Relaxed structures from a DFT study of these cases:
- cleavage on the (10-11) plane of Zr (P63/mmc)
- the (10-11) surface of Zr (P63/mmc); cut between atomic planes 2.06 Å apart

They can include metastable forms, forms that only their symmetry keeps from distorting, and reference structures, such as a clean host or a free molecule. Many lattices were held, and may come from another functional. Learned potentials proposed many of the starting structures, and made any amorphous part.

A slab (14 Zr atoms), relaxed in r2SCAN with the first 2 atoms held:
14
Lattice="3.2463 0 0 1.6231 5.8697 0 0 0 27.7" pbc="T T F"
Zr 1.623 1.545 13.654
Zr 1.623 4.704 14.065
Zr 1.623 3.423 6.356
Zr 3.246 0.775 6.757
Zr 3.246 4.689 8.678
Zr 1.623 1.983 9.117
Zr 3.246 0.195 11.194
Zr 3.246 3.352 11.587
Zr 3.246 2.897 16.131
Zr 1.623 0.185 16.524
Zr 1.623 4.266 18.602
Zr 3.246 1.56 19.04
Zr 3.246 5.474 20.962
Zr 1.623 2.826 21.363

A slab (14 Zr atoms), relaxed in r2SCAN with the first 4 atoms held:
14
Lattice="3.2463 0 0 1.6231 5.8697 0 0 0 29.4" pbc="T T F"
Zr 3.246 0.198 13.242
Zr 3.246 3.358 13.654
Zr 1.623 1.545 15.71
Zr 1.623 4.704 16.122
Zr 3.246 5.681 6.733
Zr 1.623 3.428 8.125
Zr 3.246 0.743 8.965
Zr 3.246 4.678 10.717
Zr 1.623 2.071 11.267
Zr 3.246 2.832 18.097
Zr 1.623 0.224 18.647
Zr 1.623 4.159 20.4
Zr 3.246 1.474 21.239
Zr 3.246 5.091 22.632

A slab (14 Zr atoms, net moment 2.3 μB), relaxed in r2SCAN with the first 2 atoms held:
14
Lattice="3.2463 0 0 1.6231 5.8697 0 0 0 27.7" pbc="T T F"
Zr 1.623 1.545 13.654
Zr 1.623 4.704 14.065
Zr 1.632 3.434 6.356
Zr 3.256 0.763 6.727
Zr 3.255 4.7 8.678
Zr 1.63 1.981 9.109
Zr 3.251 0.193 11.195
Zr 3.248 3.352 11.59
Zr 3.242 2.899 16.129
Zr 1.621 0.187 16.525
Zr 1.619 4.268 18.609
Zr 3.25 1.548 19.043
Zr 3.245 5.486 20.994
Zr 1.633 2.817 21.364
